Computed values

[r2SCAN meta-GGA] Ir6Rh2Fe3 (P-1, no. 2): average atomic basin volume of iron from Bader analysis = 9.6 Å^3, average atomic basin volume of rhodium from Bader analysis = 13.8 Å^3, average atomic basin volume of iridium from Bader analysis = 15.6 Å^3
[r2SCAN meta-GGA] AuCuSe3S (P21/m, no. 11): valence-band separation E_v1 − E_v2 = 0.23 eV
[r2SCAN meta-GGA] Sn2Al3IrY3 (P-62m, no. 189): DOS at the Fermi level (SOC included) = 0.24 per eV per atom
[r2SCAN meta-GGA] ZnLa2S4 (P21/m, no. 11): formation energy from the elements = -2.00 eV/atom
[r2SCAN meta-GGA] Ga2Pd3S2 (R-3m, no. 166): DOS at the Fermi level = 0.32 per eV per atom
[r2SCAN+U shifted to the HSE06 gap] Ti2LiO4 (C2/m, no. 12): n(589 nm) at 32° from the b axis = 1.70, refractive index n at 33° from [100] (λ = 589 nm) = 2.21, refractive index at 589 nm nearly normal to the ab plane = 2.27
[r2SCAN meta-GGA] Sn6NiSr2 (Amm2, no. 38): mean Bader charge on strontium atoms = 1.37 e, mean Bader charge on nickel atoms = -0.58 e, mean Bader charge on tin atoms = -0.36 e
[r2SCAN meta-GGA] Ni2NbSn (P63/mmc): mean Bader charge on nickel atoms = -0.64 e, mean Bader charge on niobium atoms = 1.20 e, mean Bader charge on tin atoms = 0.08 e
[r2SCAN meta-GGA] hexagonal Y3Ge5 (P-62c, no. 190): L* value = 81, a* coordinate in CIELAB color space = -3, b* value = 4, CIELAB chroma C* = 5
[r2SCAN meta-GGA] Pt3Cu2Zn4 (C2/m): Pt 5d contribution to N(E_F) in states per eV per Pt atom = 0.25, Cu 3d contribution to N(E_F) in states per eV per Cu atom = 0.098, Zn 3d contribution to N(E_F) in states per eV per Zn atom = 0.009
[r2SCAN+U] V2KRb2F7 (I4/mmm, no. 139): average atomic basin volume of rubidium from Bader analysis = 24.8 Å^3, average atomic basin volume of potassium from Bader analysis = 18.3 Å^3, average atomic basin volume of vanadium from Bader analysis = 10.0 Å^3, average atomic basin volume of fluorine from Bader analysis = 14.6 Å^3
[r2SCAN meta-GGA] MgFe2B4 (Immm): bulk elastic modulus = 198 GPa
[r2SCAN meta-GGA] Zn5Ni2Sr5 (C2/m, no. 12): average atomic basin volume of strontium from Bader analysis = 22.0 Å^3, average atomic basin volume of nickel from Bader analysis = 24.0 Å^3, average atomic basin volume of zinc from Bader analysis = 32.5 Å^3
[r2SCAN meta-GGA] BaSnF6 (barium hexafluorostannate) (R-3m, no. 166): in-plane (ab) hole effective mass = 2.4 m₀, hole effective mass along the c axis = 13 m₀
[r2SCAN meta-GGA] AgSr2Si (P21/m, no. 11): Sr 4d contribution to N(E_F) in states per eV per Sr atom = 0.55, Ag 4d contribution to N(E_F) in states per eV per Ag atom = 0.048, Si 3p contribution to N(E_F) in states per eV per Si atom = 0.75
[r2SCAN meta-GGA] InAu5La (P4/nmm, no. 129): calculated E_g = 0.00 eV